Simulation summary

With DD-PBE0 on HSE06 geometries, we obtain for the O_N–Li_Al complex in w-aluminium nitride (charge 0, spin 1/2, about Cs symmetry, nucleus: Al with 4 N at 1.87 to 1.89 Å, 1.89 Å from the atom with the most spin) (remark: the isotropic part lacks core polarization) a ²⁷Al Fermi contact coupling A_iso of -26.5 MHz and a ²⁷Al dipolar hyperfine coupling b (A_∥ = a_iso + 2b) of 1.28 MHz.
With HSE06, we obtain for the Ca_Al–C_O complex in alpha-aluminium oxide (space group R-3c) (charge 0, spin 1/2, about C1 symmetry, nucleus: Al with 5 O at 1.77 to 2.20 Å and 1 C at 1.94 Å, 1.94 Å from the atom with the most spin) (remark: this charge is never the stable one; the isotropic part lacks core polarization) a ²⁷Al Fermi contact coupling A_iso of 97.7 MHz and a ²⁷Al dipolar hyperfine coupling b (A_∥ = a_iso + 2b) of 10.1 MHz.